First-principles data

Task: estimate the HSE06-D3(BJ)//r²SCAN+rVV10 result for the etch reaction 1/2 Al2O3(s) + 3 HCl(g) + pyridine(g) → AlCl3(py)(g) + 1.5 H2O(g) (py = pyridine) of Al2O3 bulk (space group R-3c) (remark: only r2SCAN+rVV10 has a lab check's verdict).
Answer: ΔE_rxn per atom removed (overall reaction) -0.27 eV

Task: estimate the r²SCAN+rVV10 result for GaN:Ca,Ta (25 and 12.5 cat%, respectively), layered hexagonal structure with the layers fixed flat (stress-free, one quasi-random Ga30Ca12Ta6N48 cell).
Answer: mean net Bader charge of Ga 1.64 e, mean net Bader charge of Ta 2.51 e, mean net Bader charge of Ca 1.43 e and mean net Bader charge of N -1.69 e

Q: What does HSE06-D3//r²SCAN+rVV10 give for Ta(NMe2)5 adsorbed on amorphous SiO2 with 4.1 OH per nm² (coverage 0.69 per nm², intact) (remark: the same calculation in r2SCAN+rVV10 missed its lab check; one small patch, and a learned potential made the glass; the surface is metastable, as it has a lower form; at best metastable, as a reacted form is lower in r2SCAN+rVV10)?
A: The adsorption energy, negative when adsorption is favourable is -1.25 eV.

Q: What does DD-RSH-CAM give for an interstitial argon atom in AlN (remark: the carriers may be the host's own; a lower state may be missing; not converged with the cell's size; this method missed its lab check)?
A: The (+/2+) charge transition level above the VBM is 1.89 eV, the (+/2+) charge transition level below the CBM is 4.51 eV, the (0/+) charge transition level above the VBM is 2.30 eV and the (0/+) charge transition level below the CBM is 4.10 eV.

Q: What does GGA-PBEsol give for N atoms randomly occupying interstitial sites in RhAl (space group Pm-3m) (11.8 per 100 lattice sites) (remark: a cell changed shape, which a film might not allow; not fully relaxed)?
A: The typical nearest-neighbour N–N separation is 2.77 Å, the typical distance d(N–Al) to the closest Al atom is 1.86 Å, the typical distance d(N–Rh) to the closest Rh atom is 2.06 Å, the typical nearest-neighbour Al–Al separation is 2.86 Å, the typical distance d(Al–Rh) to the closest Rh atom is 2.48 Å and the typical nearest-neighbour Rh–Rh separation is 2.86 Å.

Task: estimate the r²SCAN result for interfacial H in the Ir(111)/Si3N4(0001) coincidence interface (beta polymorph of Si3N4) (most stable interstitial site, one solute atom per 1.60 nm², matched at 25:3 surface cells, rotated by 30°, Si3N4 strained by 3.2% and 3.2%) (remark: not checked against measurements; an idealized interface, with no sites tried inside the Si3N4).
Answer: energy change on moving the solute from an interstitial site in bulk Ir to the segregation site -1.48 eV

Task: estimate the LAK on r²SCAN geometries result for an O atom (bonded to 1 In and 2 Ga at 1.87 to 2.14 Å) in amorphous In-Ga oxide (In:Ga = 1:2) (defect-free, quenched sample 2) (remark: such values missed their lab check; a learned potential made the glass).
Answer: ¹⁷O quadrupolar coupling constant C_Q 5.01 MHz

Task: estimate the r²SCAN ΔSCF on r²SCAN+rVV10 geometries result for a surface Si atom (bonded to 3 N, and to S of the adsorbate; 0.3 Å below the adsorbate-free surface's top heavy atom) beside reacted EtSH (split into C2H5S (on N and Si) and H (on Si)) on bare β-Si3N4(0001) (coverage 0.67 per nm²) (remark: its lab check passed, but had no case like this; the surface is metastable, as it has a lower form; other products may be lower).
Answer: Si 2p3/2 XPS peak position on a binding-energy scale zeroed at the adsorbate-free surface's vacuum level and calibrated with one measured line 106.89 eV, ΔBE(Si 2p3/2) vs. the substrate peak 0.08 eV, Si 2p3/2 initial-state shift vs. the substrate line 0.27 eV and final-state component of the Si 2p3/2 CLS (referenced to the substrate line) -0.19 eV

Task: estimate the r²SCAN molecular dynamics result for the recoil ejection of TiO from the surface of initially bare TiN(100), then modified (N replaced by 2 O: 1.4 per nm²) (kick along the outward normal to the group TiO as a whole, which has 4 Ti-N and 1 Ti-O bonds to the surface and whose Ti lies 1.65 Å below the highest atom, 0.71 nm² cell at 0 K, one trajectory after a recoil of 7.51 eV).
Answer: normal kinetic energy of TiO at 170.93 fs 0.26 eV

Q: What does rev-vdW-DF2 give for Co-doped 2H-WS2 monolayer (free-standing) with Co replacing W and a neighbouring adsorbed H atom?
A: The stable charge state at midgap Fermi level is 0.00 e.

Task: estimate the RPBE//rev-vdW-DF2 result for CH3N(C)CH2CNCH adsorbed on Ni(111) (remark: the same calculation in rev-vdW-DF2 missed its lab check).
Answer: formation energy w.r.t. CH4(g) + NH3(g) + H2(g) 8.98 eV

Task: estimate the one-shot HSE06 on r²SCAN+rVV10 orbitals and geometries result for a Pca2_1 Hf0.5Zr0.5O2 (011) slab in vacuum (12 cation layers) (polar axis c, Hf and Zr in alternate planes, with 1 × (F⁻ added on the positive face and O replaced by F on the negative face) per 37 Å² cell) (remark: not checked against measurements; rough, as the bare film leaves this phase).
Answer: ΔE per added surface charge pair vs. the bare slab (HF consumed, H2O released, ΔE < 0 is favorable) -2.216 eV

Q: What does PBEsol (partly with r²SCAN force constants) + T-matrix and Boltzmann transport give for a substitutional germanium impurity in cubic diamond (C) (neutral, 1e20 defects/cm³) (remark: the same calculation in r2SCAN missed its lab check)?
A: The mean inverse phonon lifetime at 4 THz from the defect mass difference alone is 1.6 ns⁻¹, the mean inverse phonon lifetime at 6 THz from the defect mass difference alone is 15 ns⁻¹, the mean inverse phonon lifetime at 8 THz from the defect mass difference alone is 150 ns⁻¹, the mean inverse phonon lifetime at 12 THz from the defect mass difference alone is 200 ns⁻¹, the mean inverse phonon lifetime at 16 THz from the defect mass difference alone is 71 ns⁻¹ and the mean inverse phonon lifetime at 24 THz from the defect mass difference alone is 78 ns⁻¹.

Q: What does r²SCAN+rVV10 give for the etch step (*Si)SiCl3 + Cl(g) → *Si• + SiCl4(g) (Cl• breaking the last Si-Si back bond; once the site has reacted with 2 Cl2; Ge in place of one of the site's Si neighbours) on Si(100)-(2×1) slab fully Cl-capped at the dimers, one Cl per dimer atom (1.18 nm² cell) (remark: includes the strain of a crowded layer; without the halogen atom's spin-orbit coupling)?
A: The zero-point vibrational energy correction to the TS energy, with separated reactants as the zero of energy is 0.00 eV, the ΔZPE of adsorption before reaction is 0.01 eV and the zero-point vibrational energy correction to the overall reaction energy, separated reactants to separated products is 0.02 eV.

Task: estimate the harmonic transition-state theory on RPBE//rev-vdW-DF2 result for *SiIOH → *SiOH + *I on t-MoSi2(112) (tetragonal phase, Si-terminated).
Answer: log10(k_f/s⁻¹) at 200 °C 11.3, log10(k_f/s⁻¹) at 300 °C 11.5 and log10(k_f/s⁻¹) at 400 °C 11.6

Task: estimate the transition-state theory on ωB97M(2)//PBE0-D3(BJ) result for the gas-phase reaction SnMe3(vinyl) → SnHMe3 + C2H2 (remark: not checked against measurements).
Answer: log10 of the HPL rate constant k∞ in s⁻¹ at 200 °C -24.0, log10 of the HPL rate constant k∞ in s⁻¹ at 300 °C -17.4 and log10 of the HPL rate constant k∞ in s⁻¹ at 400 °C -12.8

Task: estimate the RPBE result for carbon at the coincidence-lattice interface of molybdenum (110) with the aluminum-terminated (0001) face of α-phase Al2O3 (one solute atom per 0.77 nm², matched at 11:4 surface cells, rotated by 7.1°, Al2O3 strained by 2.4% and -3.9%) (remark: the same calculation in r2SCAN missed its lab check; an idealized interface, with no sites tried inside the Al2O3; the cell's two interfaces act on each other across the thin layer).
Answer: Rice-Wang change in work of separation per solute atom, solute on the Mo fracture surface (negative if embrittling) 0.02 eV

Q: What does HISS + transition-state theory with a kT/h prefactor give for a threefold-coordinated Ga with a dangling bond, bonded to two As and one O, near the interface of Al2O3 on the Ga-terminated GaAs(001) surface (0.5 Å into the GaAs from interface 2, the lower cation-terminated (001) face of GaAs against Al2O3, total charge 0, reaction: Ga• + NH3 → Ga-NH2 + H) (remark: one path at one site in one model; the released atom ends up bonded, not free; not checked against measurements)?
A: The decadic logarithm of the ZPVE-corrected rate constant of the reverse reaction in s⁻¹ at 125 °C is 6.4 and the decadic logarithm of the ZPVE-corrected rate constant of the reverse reaction in s⁻¹ at 400 °C is 9.3.

Task: estimate the ωB97M-V/C-PCM//B3LYP-D4 result for Si-N bond breaking in silicon nitride (modeled by the cluster Si(NHSiH3)2F-NHSiH3) by an aqueous etchant of HF plus HCl (3 further explicit waters, etchant at 1 mol/L, its parts already together, associative path) (remark: this method missed its lab check; ωB97M-V's Si-N barriers are far below those from measured etch rates).
Answer: ΔG‡(25 °C, largest rise from reactants or any earlier minimum) 42.7 kJ mol⁻¹ and per-bond log10 TST rate (rate in s⁻¹) for 1 M preassociated etchant at T = 25 °C 5.3

Q: What does RPBE//rev-vdW-DF2 give for the reaction NbCp(CO)4* → Nb(cyclo[CCHCHCHCH])(CO)4* + H* on Si-terminated NbSi2(10-12) (remark: this method puts whole depositions too far uphill; the surface itself rearranges)?
A: The energy change of the surface reaction, each species adsorbed on its own is 0.15 eV.

Q: What does B3LYP-D4/C-PCM give for the breaking of the silicon-silicon bond in Si(OH)3-SiH3 (a molecular model of silicon) by HF under aqueous conditions (6 further explicit waters, etchant at 1 mol/L, associative path) (remark: this method missed its lab check)?
A: The G(top) − G(bottom) at 25 °C for the two points that set the ωB97M-V barrier is 88.7 kJ mol⁻¹.

Task: estimate the r²SCAN result for N on O's site with added H near the interface of amorphous Al2O3 on bixbyite In2O3(001) (7.2 Å into the bixbyite In2O3 from interface 1) (remark: one site in one model; the passivant doesn't stay bonded at the defect; an unsure charge correction; the same calculation in HSE06 missed its lab check).
Answer: position of the +4/0 defect level above the bixbyite In2O3 valence band maximum 0.28 eV

Q: What does r²SCAN give for Ta (space group Im-3m) (in shear on (112) along [11-1], other stresses relaxed)?
A: The stored elastic energy under 28% shear deformation is 209.5 meV atom⁻¹, the stored elastic energy under 31.5% shear deformation is 261.6 meV atom⁻¹, the stored elastic energy under 35% shear deformation is 316.9 meV atom⁻¹, the stored elastic energy under 38.5% shear deformation is 374.6 meV atom⁻¹, the stored elastic energy under 42% shear deformation is 433.1 meV atom⁻¹ and the stored elastic energy under 45.5% shear deformation is 490.8 meV atom⁻¹.

Q: What does RPBE//r²SCAN+rVV10 give for the reaction H2O(g) → O(surface) + H2(g) on initially bare Cu(100), after adsorbing 23.7 O per nm² (1.01 nm² cell) (remark: r2SCAN+rVV10 missed its lab check; a rebuilt layer, which a real surface needn't reach; its electronic state is in doubt; r2SCAN+rVV10's magnetism here may be an artefact)?
A: The average ΔE of reaction over the coverage range from zero to the present coverage is 1.45 eV.

Task: estimate the r²SCAN+rVV10//rev-vdW-DF2 result for SiHI2(ads) on CoSi2(110) with Co/Si termination (remark: the same calculation in rev-vdW-DF2 missed its lab check; some starts fell apart, so it may be short-lived).
Answer: formation energy w.r.t. HI(g) + SiH4(g) + H2(g) -3.18 eV

Task: estimate the LAK on r²SCAN geometries result for the metal atom (of those within 4 Å) whose 1s level changes most at interstitial H (charge +1) in amorphous oxide of In and Zn in the atomic ratio 1:1 (remark: such values missed their lab check, which had only other elements; a learned potential made the glass; most sites include a lasting rearrangement of the glass).
Answer: average absolute ¹¹⁵In quadrupole coupling constant C_Q over 8 sites occupied by In 171 MHz, min abs(C_Q) for ¹¹⁵In over 8 sites where that atom is In 56 MHz, unsigned quadrupolar coupling C_Q of the ¹¹⁵In nucleus, greatest value among 8 sites where the species is In 318 MHz, ¹¹⁵In NQCC (C_Q) magnitude scatter (1σ, N = 8 In sites) 87 MHz, site-averaged magnitude of C_Q for ¹¹⁵In coordinated to 5 O (4 sites) 236 MHz and site-averaged magnitude of C_Q for ¹¹⁵In coordinated to 6 O (4 sites) 105 MHz

Q: What does r²SCAN-D4//rev-vdW-DF2 give for the release of one mole of RuC4O4 gas from 1/3 mol of crystalline Ru3(CO)12 (molecular crystal, space group P21/c, 4 formula units per primitive cell) (remark: the same calculation in rev-vdW-DF2 missed its lab check on differences between like compounds)?
A: The electronic sublimation energy (no vibrational corrections) is 167.2 kJ mol⁻¹ and the latent heat of sublimation at 298 K is 160.9 kJ mol⁻¹.

Q: What does ωB97X-D3(BJ) give for the transition state of the gas-phase protolysis IrCp(CO)2 + CH3OH → Ir(CH3O)(CO)2 + CpH (singlet path)?
A: The d(Ir–C) of the breaking bond is 2.36 Å, the MBO of the breaking Ir–C bond is 0.69, the d(H–O) of the breaking bond is 1.37 Å, the MBO of the breaking H–O bond is 0.26, the r(Ir–O) for the bond being formed is 2.04 Å and the Mayer bond order of the forming Ir-O bond is 0.50.

Task: estimate the r²SCAN result for Ni2TaAl (space group Fm-3m) (remark: not checked against measurements; the lattice has imaginary phonons at 295 K in one or more functionals).
Answer: specific Sharvin conductance, (001) plane 0.586 ×10¹⁵ S/m², specific Sharvin conductance, (110) plane 0.621 ×10¹⁵ S/m², specific Sharvin conductance, (111) plane 0.653 ×10¹⁵ S/m² and orientation-averaged ballistic conductance per unit area 0.624 ×10¹⁵ S/m²

Q: What does detailed balance with unit sticking on optB88-vdW//rev-vdW-DF2 give for RuCp2 adsorbed on Ru(10-11) (remark: the same calculation in rev-vdW-DF2 missed its lab check on binding energies)?
A: The log10 of the rate constant for desorption in s⁻¹ at 200 °C is 3.0, the log10 of the rate constant for desorption in s⁻¹ at 300 °C is 5.3 and the log10 of the rate constant for desorption in s⁻¹ at 400 °C is 6.9.

Task: estimate the ωB97M-V//ωB97X-D3(BJ) result for the gas-phase dissociation Se(SiMe3)Cl → SeCl + SiMe3 (remark: not checked against measurements).
Answer: D_0 3.41 eV

Q: What does HISS give for interstitial Cl in amorphous InGaZnO4 (at a site where it rests at charge -1 as a chloride ion, with Cl bonded to Zn at 2.35 Å, In at 2.49 Å, Fermi level at the conduction band minimum, against ½Cl2) (remark: a learned potential made the glass; not checked against measurements; one site in one model)?
A: The formation energy in charge state -1 is -1.57 eV.